With vdW-DF3-opt2, we obtain for pyrite-type ruthenium dioxide a spin magnetic moment of Ru of 0.00 μB. With vdW-DF3-opt2, we obtain for B2 RuGa (Pm-3m) a spin magnetic moment of Ru of 0.00 μB.